Computed values

We ran r²SCAN + spin-orbit coupling on AgScS2 (P-3m1) and found that its valence spin splitting is 0.00 meV, its valence spin splitting coefficient α is 0.00 eV Å, its conduction spin splitting is 0.00 meV and its conduction spin splitting coefficient α is 0.00 eV Å.

When Na5Li3Br8 (R-3m) is calculated with r²SCAN + spin-orbit coupling, the valence spin splitting is 0.00 meV, the valence spin splitting coefficient α is 0.00 eV Å, the conduction spin splitting is 0.00 meV and the conduction spin splitting coefficient α is 0.00 eV Å.

We ran r²SCAN + spin-orbit coupling on RbTaSBr₄ (No. 5) and found that its valence spin splitting is 28 meV, its conduction spin splitting is 20 meV and its conduction spin splitting coefficient α is 0.18 eV Å.

When CsRbV₂O₆ (No. 15) is calculated with r²SCAN + spin-orbit coupling, the valence spin splitting is 0.00 meV, the valence spin splitting coefficient α is 0.00 eV Å, the conduction spin splitting is 0.00 meV and the conduction spin splitting coefficient α is 0.00 eV Å.

We ran r²SCAN + spin-orbit coupling on K₂ZnGe₂O₆ (No. 20) and found that its valence spin splitting is 0.00 meV and its conduction spin splitting is 0.00 meV.

We ran r²SCAN + spin-orbit coupling on YInGa₂S₆ (No. 15) and found that its valence spin splitting is 0.00 meV, its valence spin splitting coefficient α is 0.00 eV Å, its conduction spin splitting is 0.00 meV and its conduction spin splitting coefficient α is 0.00 eV Å.

We ran r²SCAN + spin-orbit coupling on C₇H₈ClNO₆ (No. 2) and found that its valence spin splitting is 0.00 meV, its valence spin splitting coefficient α is 0.00 eV Å, its conduction spin splitting is 0.00 meV and its conduction spin splitting coefficient α is 0.00 eV Å.

We ran r²SCAN + spin-orbit coupling on Rb₇K₅O₆ (No. 38) and found that its valence spin splitting is 0.00 meV and its conduction spin splitting is 0.00 meV.